Simulation summary

Al–Si co-doped polar o-phase ZrO$_2$ (Pca2_1) with Al on 6.25% and Si on 3.12% of cation sites, compensated by vacancies on 1.56% of O sites, zero stress, one Zr$_{29}$Al$_2$SiO$_{63}$ special quasirandom structure (SQS) by r2SCAN+rVV10 (remark: the polar phase is strongly distorted) => effective coordination number of O 3.1, mean bond length of O 2.093 Å
Mo3Si in Pm-3n, (111) surface, outer planes as cut: Si/Mo3/Si/Mo3 at depths of 0.0/0.7/1.4/2.1 Å by r2SCAN+rVV10//rev-vdW-DF2 (remark: not checked against measurements) => work function 4.44 eV
W(110) with 8.0×10¹⁴ F/cm² on its terrace, etch step *WF3 + *F → WF4(g) (the W is an adatom, and takes F from the terrace), cell area 1.13 nm² by rev-vdW-DF2//r2SCAN+rVV10 (remark: not checked against measurements; a higher saddle may lie on the way) => activation barrier 0.92 eV, reverse barrier (from the adsorbed products) 0.79 eV
amorphous indium gallium zinc oxide (In:Ga:Zn = 1:3:2 in atomic ratio) with interstitial hydrogen, 168-atom cell, configuration 8 by HISS + transition-state theory with r2SCAN prefactors (remark: a learned potential made the glass; the activation energy is too high, to judge by measurements) => log10 of the defect's diffusivity in cm²/s (charge +1, at 100 °C) -18.6, log10 of the defect's diffusivity in cm²/s (charge +1, at 200 °C) -14.9, log10 of the defect's diffusivity in cm²/s (charge +1, at 300 °C) -12.6, log10 of the defect's diffusivity in cm²/s (charge +1, at 400 °C) -10.9
hydroxylated β-Ga2O3(010), with 5.8 terminal OH and 5.8 bridging OH per nm², Ga atom (in GaHO; bonded to O, and to 4 O of the surface) of the adsorbed product of the step (O)2GaEt* + H2O → (O)2Ga(OH)* + C2H6 (earlier: GaEt3 binds at O-H and loses Et as C2H6, then the grafted group loses Et as C2H6 to another O-H), coverage 0.73 per nm² by r2SCAN ΔSCF on r2SCAN+rVV10 geometries (remark: not checked against measurements; the product may have lower forms) => core-level Ga 2p3/2 binding-energy shift (relative to Ga bonded to 3 C in gaseous GaEt3) -0.32 eV, initial-state part of the Ga 2p3/2 shift (relative to Ga bonded to 3 C in gaseous GaEt3) -0.17 eV, final-state (screening) part of the Ga 2p3/2 shift (relative to Ga bonded to 3 C in gaseous GaEt3) -0.15 eV
titanium disilicide in Fddd, #70, interstitial B (B$_\text{i}$) diffusion, highest TS for 3D diffusion, B coordination: 4 Si + 1 Ti, off-lattice host Si by r²SCAN (remark: rough, from a coarse k-mesh) => relaxation volume 8.7 Å³
initially bare RuAl(110), after adsorbing 8.0 S per nm², 1.00 nm² cell by rev-vdW-DF2//r2SCAN+rVV10 (remark: r2SCAN+rVV10 missed its lab check on level shifts; r2SCAN+rVV10's magnetism here may be an artefact) => work function 5.54 eV, change in work function from the unmodified surface 0.61 eV
InAl7N8 in Cm, As on N's site, an ordered alloy, on the 2a site with 4 Al neighbours at a mean 1.94 Å by HSE => emission width at 300 K (electron capture at charge +1) 0.56 eV
O(2×1)/Mo(110) with threefold-hollow adsorption at θ_O = 0.5, C atom (in C5H7O2; bonded to H and 2 C) of reacted acetylacetone (enol) (split into C5H7O2 (on Mo) and H (on Mo)), coverage = 0.89/nm2 by r2SCAN ΔSCF on r2SCAN+rVV10 geometries (remark: its lab check passed, but had no case like this; other products may be lower) => core-level C 1s binding energy (from the Fermi level, calibrated to one measured line) 284.26 eV
NEt3 adsorbed on β-Si3N4(0001) with 6.0 F and 6.0 NH per nm², 0.67 intact molecules per nm² by r2SCAN+rVV10 (remark: not checked against measurements) => adsorption energy (negative if bound) -0.66 eV
short-circuited Al(111)/wurtzite Al$_{0.67}$Sc$_{0.33}$N(0001)/Al(111) capacitor, 8 cation planes thick, ordered alloy with zigzag chains of the rarer cation, fcc Al strained to fit the film, abrupt single-domain model, with 1/3 N added for each outermost cation at its top interface, polarized away from the top interface by TASK on r2SCAN+rVV10 geometries (remark: not checked against measurements; an electrode reconstructed) => out-of-plane electric field in the film (negative if it opposes the polarization) 1.9 MV/cm
PH$_2$ bound to the (001) face of β-Mo$_2$N terminated by both molybdenum and nitrogen by RPBE//rev-vdW-DF2 (remark: the same calculation in rev-vdW-DF2 missed its lab check; some starts fell apart, so it may be short-lived) => formation energy (against PH3(g) and H2(g)) -1.14 eV